| crystal | symmetry | system | functional | remark | result |
|---|---|---|---|---|---|
| dried amorphous SiO2, with strained, exposed Si and 1.4 free OH per nm² | - | inhibitor layer of aniline (bound by aniline → C6H6N* + H*, opening a bond of the surface), 1.45 nm² cell | ωB97M-V//r2SCAN+rVV10 | r2SCAN+rVV10 missed its lab check on layers' densities and losses; one more molecule would fit; one patch of a glass that a learned potential made; sensitive to the site; the slab has a lower form | coverage at saturation, defined by site exhaustion or by further molecules gaining over 1.2 eV less than the first 1.4 molecules per nm² |
| dissociation of adsorbed AlH$_3$ into AlH$_2$* and H* on Al-terminated RuAl(100) | - | - | rev-vdW-DF2 | this method missed its lab check | forward barrier E$_a$,fwd, referenced to the adsorbed reactant 0.83 eV; TS energy vs. gas-phase reactant -1.58 eV |
| gas-phase negative ion formation via e⁻ + TiCl$_2$Br$_2$ → TiCl$_2$Br + Br⁻ | - | - | PBE0-D3(BJ)//ωB97X-D3(BJ) | not checked against measurements | thermochemical threshold at 0 K -0.12 eV |
| clean C54-TiSi$_2$(001) surface | - | (cyclopentadienyl)tris(dimethylamido)hafnium adsorbed, 1.57 nm² cell | r2SCAN+rVV10 | not checked against measurements; the adsorbed molecule has a nearly broken bond; the slab has a lower form | molecular E$_{ads}$, negative for exothermic adsorption -2.32 eV |
| Si DB with three C nearest neighbours near the interface of SiO$_2$/4H-SiC, polar faces | - | 0.8 Å into the 4H-SiC from interface 1, the Si face, (0001), of 4H-SiC against SiO2, total charge 0, reaction: Si• + HCl → Si-Cl + H | HISS | one path at one site in one model; the released atom ends up bonded, not free; an end point may not be fully relaxed; the reactants have a lower arrangement; not checked against measurements | activation barrier in the forward direction 1.55 eV; energy difference between final and initial states, E$_f$ − E$_i$ -1.20 eV |
| gas-phase dissociative ionization e⁻ + MoO2(NMe2) → MoO(NMe2)⁺ + O + 2 e⁻ | - | - | B2GP-PLYP-D3(BJ)//ωB97X-D3(BJ) | not checked against measurements | thermochemical threshold at 0 K 13.95 eV |
| In-Ga-Zn oxide (amorphous, 1:3:2 metal atomic ratio) | - | O atom (of those within 4 Å) whose 1s level changes most at an O vacancy holding one H (charge +1) | LAK ΔSCF on r2SCAN geometries | not checked against measurements; a learned potential made the glass | dispersion (1 s.d.) of oxygen 1s core-level shifts among 17 sites 0.46 eV |
| hydrogenated amorphous silicon carbonitride (a-SiCN:H, 39 at.% H, Si$_{36}$N$_{22}$C$_{28}$H$_{54}$ cell) | - | reaction Si-H + CH3OH → Si-OCH3 + H2 of one molecule with one Si-H bond, at one 1.49 Å bond picked for a low product, with the attacked Si bonded to 1 H, 1 N and 2 C, and the leaving H to 1 Si | rev-vdW-DF2 on r2SCAN+rVV10 geometries | not checked against measurements; the glass is a bond-switching model | insertion energy of the intact molecule from the gas phase to a site beside the bond in the empty glass -0.53 eV |
| TaN(100) (cubic, clean, distorted) | - | surface Ta atom (bonded to 5 N, and to O of the adsorbate; 0.7 Å below the adsorbate-free surface's top heavy atom; one of 2 alike) beside intact adsorbed Mo(CO)6, coverage 0.65 per nm² | r2SCAN+rVV10 | the thin slab distorts; the surface is metastable, as it has a lower form | minimum Ta–N bond length 2.10 Å; longest Ta–N bond length 2.31 Å; surface–adsorbate Ta–O bond length 2.27 Å |
| host O atom near the interface of a-Al$_2$O$_3$ on a-InGaZnO$_4$ | - | 0.7 Å into the amorphous InGaZnO4 from interface 2, total charge +1, reaction: O-H → H on another O, sought towards the channel's middle | r²SCAN | one path at one site in one model; the products have a lower arrangement; only H's modes are counted; not checked against measurements | zero-point vibrational energy (ZPVE) correction to the forward barrier height, with H -0.137 eV; ZPE(TS) − ZPE(initial state), D isotope -0.097 eV; zero-point contribution to the barrier of the back reaction with hydrogen -0.129 eV; ΔZPE of the reverse barrier with deuterium -0.091 eV; change in reaction energy due to zero-point energy, for hydrogen -0.008 eV; zero-point energy correction to the reaction energy, with deuterium -0.006 eV |
| ruthenium interstitial in amorphous MoN | - | relaxed from the largest voids, mean over sites | r²SCAN | not checked against measurements; a learned potential made the glass | solution energy referenced to bulk Ru 0.94 eV |
| Σ3 (111)[1$\bar{1}$0] symmetric tilt CSL boundary in CsCl-type IrAl with Ir substituted by Ru | - | one solute atom per 0.62 nm² | PBEsol | not checked against measurements; the fracture surfaces are metastable | free-surface minus interface segregation energy per solute atom (Rice-Wang, negative = embrittling), with the most stable site on either fracture surface 0.14 eV |
| the reaction Mo(N(CH3)2)(NH2)* → Mo(NH2)* + N(CH3)2* on Mo/N-terminated β-Mo2N(001) | - | - | harmonic transition-state theory on RPBE//rev-vdW-DF2 | the saddle has no imaginary mode on a rigid slab; an earlier saddle may be higher | log10 k$_{fwd}$ (s⁻¹) at 200 °C -1.2; log10 k$_{fwd}$ (s⁻¹) at 300 °C 1.3; log10 k$_{fwd}$ (s⁻¹) at 400 °C 3.0; log10 of the reverse rate coefficient in s⁻¹ per surface site at 300 °C, for unit coverages of the reacting species 10.8 |
| tBuOH adsorbed on bare Mo(110) | - | coverage 0.89 per nm², intact | vdW-DF2 | the same calculation in r2SCAN+rVV10 missed its lab check | E$_{slab}$+ads − E$_{slab}$ − E$_{ads}$,free -0.72 eV |
| gaseous Mo(PMe3)2⁻ | - | sextet, anion of: bis(trimethylphosphine)molybdenum | ωB97X-D3(BJ) | a ground state's spin is unsure; more diffuse functions might bind the anion more; the ion is at best metastable | charge on the Mo atom from Hirshfeld population analysis (HPA) -0.56 e; Hirshfeld charge on each trimethylphosphine ligand -0.22 e; Hirshfeld spin population ρ$_{spin}$(Mo) 4.31; Hirshfeld spin population on each trimethylphosphine ligand 0.35 |
| gas-phase dissociative electron attachment e⁻ + tmeda → (CH3)2NCH2CH2N(CH2)CH3⁻ + H | - | parent molecule: tetramethylethylenediamine | CCSD(T)//ωB97X-D3(BJ) | not checked against measurements | thermochemical threshold at 0 K 3.97 eV |
| SbHBr⁺ + H dissociation channel of the isolated, rearranged SbH$_2$Br⁺ ion | - | - | ωB97M-V//ωB97X-D3(BJ) | not checked against measurements | energy of dissociation at 0 K 1.92 eV |
| InGaZnO$_4$ | P2/m | native oxygen interstitial, with its cations ordered, net spin 1 μB at charge +1 and 0 μB at charge 0 | HSE06 | - | configuration coordinate displacement ΔQ for the +1/0 transition 3.12 amu^½ Å; max. atomic displacement, +1/0 0.13 Å |
| gaseous WSF | - | name: fluorosulfidotungsten | ωB97X-D3(BJ) | - | interatomic distance d(W-S) 2.109 Å; interatomic distance d(W-F) 1.891 Å; angle subtended at W by F and S 147 degrees |
| amorphous In-Ga-Zn oxide (In:Ga:Zn = 1:1:2) | - | Zn atom (bonded to 4 O at 1.94 to 2.04 Å), defect-free, quenched sample 3 | LAK on r2SCAN geometries | such values missed their lab check; a learned potential made the glass | nuclear quadrupole coupling constant C_Q of ⁶⁷Zn -13.0 MHz |
| h-BN | P6$_3$/mmc | hydrogen interstitial, at the measured lattice, charge -1, C3v symmetry, local vibrational mode: the only one, mainly a stretch of B-H | RPBE | - | vibrational frequency in the harmonic approximation 2550 cm^-1 |
| CH$_3$C(O)CHC(C)O/CoSi$_2$(111) (Si-terminated) | - | - | rev-vdW-DF2 | the surface itself rearranges | net QTAIM charge on the adsorbate -2.50 e; ΔΦ$_{ads}$ at an area of 1.12 nm² per adsorbate -0.93 eV; highest harmonic wavenumber of the adsorbate 3108 cm^-1 |
| amorphous Al$_2$O$_3$ film surface with an areal OH density of 7.2/nm² | - | tricarbonyl(trimethylenemethane)ruthenium adsorbed on a full inhibitor layer of (dimethylamino)trimethylsilane (bound by SiMe3(NMe2) + H* → SiC3H9* + C2H7N; 2.7 per nm²), less one molecule per cell,, 1.11 nm² cell | optB88-vdW//r2SCAN+rVV10 | not checked against measurements; one patch of a glass that a learned potential made; the slab has a lower form | molecular E$_{ads}$, negative for exothermic adsorption -0.95 eV |
| In-Ga-Zn oxide (amorphous, 4:2:3 metal atomic ratio) | - | O atom (bonded to 2 In and 1 Ga; 3.28 Å from the defect) at an O vacancy holding one H (charge -1; as H on metal; the missing O was bonded to 3 In and 1 Zn; nearest metals In at 1.9 Å, In at 2.2 Å, In at 2.2 Å, In at 2.4 Å and Zn at 2.9 Å) | LAK on r2SCAN geometries | such values missed their lab check; a learned potential made the glass; it may ionize in a larger cell; metals trap two of the electrons, and in HSE06 such forms are almost never as stable as charge +1 | oxygen-17 quadrupolar coupling C_Q 4.84 MHz |
| β-Si3N4 | P63/m | Sb on N's site, charge +2, on the N site with 3 Si at 1.73 Å, atom: Sb with 5 N at 2.33 to 3.00 Å and 3 Si at 2.36 Å, part of the defect | r2SCAN ΔSCF | such values missed their lab check, which had only other elements | Sb 3d XPS chemical shift vs. Sb on the Si site (q = +1) -1.92 eV; initial-state Sb 3d binding-energy shift with respect to the Sb_Si defect with charge +1 -1.59 eV; final-state contribution to the Sb 3d core-level shift relative to Sb on the Si site in charge state +1 -0.33 eV |
| alpha-Ge | - | single vacancy paired with a hydrogen interstitial, at the measured lattice, charge -1 | r²SCAN | such values missed their lab check; the ground state's spin is unsure; one k-point can split like atoms by about 0.3 eV | initial-state ΔBE(Ge 2p) vs. defect-free crystal (single atom at r = 2.1 Å from defect center) -0.56 eV; initial-state ΔBE(Ge 2p) vs. defect-free crystal (single atom at r = 2.2 Å from defect center) -0.82 eV; Ge 2p ΔBE (initial state, defective minus perfect crystal, 2-atom average at 2.4 Å from the defect center) -0.06 eV; Ge 2p ΔBE (initial state, defective minus perfect crystal, 2-atom average at 3.6 Å from the defect center) -0.27 eV; initial-state ΔBE(Ge 2p) vs. defect-free crystal (single atom at r = 3.7 Å from defect center) -0.22 eV; Ge 2p ΔBE (initial state, defective minus perfect crystal, 2-atom average at 3.8 Å from the defect center) -0.02 eV |
| S in place of N at the 180° domain wall on (11-20) in wurtzite AlN | - | the armchair inversion boundary, charge +1, one defect per 107 Å² of wall | HSE06 on r2SCAN+rVV10 geometries | not checked against measurements; uncorrected for its images' field, which can attract the wall | defect binding energy at the domain wall, where positive values favor binding 0.040 eV; absolute energy difference between the two domains 0.000 eV |
| gas-phase ion-pair formation e⁻ + GeH2Me → GeH2⁺ (as loosely held pieces) + CH3⁻ + e⁻ | - | - | B2GP-PLYP-D3(BJ)//ωB97X-D3(BJ) | not checked against measurements | thermochemical threshold at 0 K 10.95 eV |
| one W atom on free-standing graphene with a divacancy whose 4 rim atoms are alternately substituted by N and O | - | where it lands | r2SCAN+rVV10 | - | net atomic charge of W from Bader analysis 1.79 e; m$_{Hirshfeld}$(W) 1.77 μB; net magnetic moment (spin) 2 μB; distance of closest approach between W and O atoms 1.97 Å; distance of closest approach between W and N atoms 2.02 Å; distance of closest approach between W and C atoms 2.18 Å |
| AlN, layered hexagonal, buckling suppressed by constraint, B dopant on 4.17% of cation sites | - | clamped to the wurtzite phase's (0001) plane at +1% biaxial strain, one quasi-random Al46B2N48 cell | HSE06 on r2SCAN+rVV10 geometries | not checked against measurements | VBM relative to the wurtzite film's VBM (anion-aligned) 1.25 eV; CBM relative to the wurtzite film's CBM (anion-aligned) 0.51 eV |
| the gas-phase dissociative electron attachment e⁻ + RuFCl → RuCl + F⁻ | - | - | CCSD(T)//ωB97X-D3(BJ) | not checked against measurements | thermochemical threshold at 0 K 1.65 eV |
| Ni$_5$Al$_3$ | Cmmm | migration of a lattice Al atom into a neighboring V_Al site, 3.28 Å jump with fractional vector 0, -0.44, 0, from the 4j Al site to an equivalent one, with the a axis shorter than b | LAK + a wind-force scattering model | the same calculation in r2SCAN missed its lab check; its sign is often wrong in transition metals | K (= Z*$_w$·ρ, j ∥ jump direction, negative along the electron flow) 130 μΩ-cm |